Computed values

Formula; Symmetry; Case; Method; Remark; Result; experiment
HgO; P63mc; -; CAM-B3LYP; doubtful; computed minimum direct band gap 1.437 eV; -
MgCdSn2O6; R3; -; PBEsol; -; computed minimum direct band gap 1.839 eV; -
C14H18Au2Cl4N2; C2/m; +0.75% biaxial strain in the (001) plane; HSE06+D3; -; "computed minimum direct band gap 2.776 eV; E_strain 0.015 meV/atom; average in-plane normal stress (+ tensile, − compressive) 0.181 GPa"; -
CaS2C2O6Cl6; R-3; -; HSE06+D3(BJ); -; computed minimum direct band gap 6.400 eV; -
MgBe2Zn2S5; R3m; -3% biaxial strain parallel to (10-10); r2SCAN; -; computed minimum direct band gap 3.497 eV; -
Cs2AuAs; Cmcm; on the lattice of Cs2AuSb; DD-r²SCANH; -; computed minimum direct band gap 1.512 eV; -
CaPbY4O8; F-43m; -; DD-r²SCANH; -; computed minimum direct band gap 5.070 eV; -
Cs3ReO4; I-42m; -; rSCAN; -; computed minimum direct band gap 2.324 eV; -
GaN (gallium mononitride); Fmm2; -; DD-r²SCANH; -; computed minimum direct band gap 3.183 eV; GaN (wurtzite, P63mc): band gap 3.45 eV (298 K)
SbSeI (antimony selenide iodide); Pnma; -; rev-vdW-DF2; -; computed minimum direct band gap 1.320 eV; -
BaCaGeS4; P21/m; -; GW (G0W0 from r²SCAN); -; computed minimum direct band gap 4.393 eV; -
La2TaNbN4O2; Pm; -; HSE06; -; computed minimum direct band gap 2.488 eV; -
C6H12; P21/c; at 1 GPa; DD-RSH-CAM; -; computed minimum direct band gap 10.82 eV; -
Pb2BiInS5; Cmc21; -; HSE06; -; computed minimum direct band gap 2.349 eV; -
C4H4O2; P21; +2% biaxial strain parallel to (001); HSE06+D3; -; "computed minimum direct band gap 5.044 eV; E_strain 0.025 meV/atom; average in-plane normal stress (+ tensile, − compressive) 0.288 GPa"; -
La6BiSbSe6; Cm; -; HSE06; -; computed minimum direct band gap 1.526 eV; -
BaSrNb4O12; P2/m; -; HSE06; -; computed minimum direct band gap 4.594 eV; Ba0.5Sr0.5Nb2O6 (alloy, P4bm): smallest direct gap 4.4 eV (photoelectrolysis quantum efficiency)
HfSn3S6Se2; P3m1; -; HSE03; -; computed minimum direct band gap 1.523 eV; -
C12H4F4At2O2; P-1; -; rVV10; -; computed minimum direct band gap 0.776 eV; -
Cd5OSe4; I-4m2; same cell size and shape as Cd5OS4; HSE06; -; computed minimum direct band gap 1.428 eV; -
rock salt lanthanum monophosphide; Fm-3m; -; MS-B86bl; doubtful: the gap is so narrow that the bands may be crossed or inverted; computed minimum direct band gap 0.277 eV; -
C10HgMn2O10; P-1; -; rev-vdW-DF2; -; computed minimum direct band gap 2.999 eV; -
InAl3STe5; Cm; at 3 GPa; HSE06; -; computed minimum direct band gap 1.114 eV; -
Ge2SiN4; Fd-3m; -2.25% biaxial strain parallel to (001); SCAN; -; computed minimum direct band gap 2.016 eV; -
In3Ga2As5; C2; on the lattice of In3Ga2P5; PBEsol; -; computed minimum direct band gap 0.552 eV; -
InGa4As5; Cm; -; TASK; -; computed minimum direct band gap 1.230 eV; Ga0.8In0.2As (alloy, F-43m): band gap 1.13 eV (film, 300 K, direct, epitaxial single crystal on (100) GaAs, n = 1e17 to 1e18 cm-3, electroreflectance)
CsRbI2O6; Pm; -; HSE06; -; "computed minimum direct band gap 4.330 eV; median energy of optical excitations 10.38 eV"; -
CuCd2GaS4; I-42m; uniaxial strain ε = -1% along [001]; PBEsol0; -; computed minimum direct band gap 2.487 eV; -
Zn5CdGeO8; Immm; -; HSE06; -; "computed minimum direct band gap 2.350 eV; median energy of optical excitations 10.57 eV"; -
Sn3Ge2SiN8; R3m; -; HSE06; -; computed minimum direct band gap 1.953 eV; -
ordered WS1.5Se0.5; P3m1; -; MN15; -; computed minimum direct band gap 3.165 eV; -
Sr2HfPtO6; Fm-3m; P = 2.5 GPa; r2SCAN; -; computed minimum direct band gap 2.318 eV; -